First-principles data

We ran DFT (r2SCAN) on tetragonal ZnAu7Ba2 in P-4m2 and found that its enthalpy of formation is -0.52 eV/atom.

We ran DFT (r2SCAN) on orthorhombic NiGdGe in Pnma and found that its enthalpy of formation is -0.76 eV/atom.